Within r2SCAN+rVV10, WMoS4 in R-3m is found to have a bulk modulus of 57 GPa.